HSE06 ΔSCF on r2SCAN geometries gives the carbon-gallium pair (C_Ge–Ga_Ge) in germanium (Ge) (at the measured lattice, charge -1, atom: Ge with 1 C at 2.07 Å and 3 Ge at 2.49 to 2.51 Å, 2.1 Å from the defect) (remark: such values missed their lab check; one k-point can split like atoms by about 0.3 eV) a Ge 2p binding energy shift with respect to the pristine bulk of 0.14 eV.